Simulation summary

At the r2SCAN level, GaAl2As2Sb [Imm2] (+3.6% biaxial strain in the (010) plane, other dimensions held) shows an energy relative to the unstrained cell of 30.70 meV/atom and a mean in-plane stress, positive in tension of 5.123 GPa.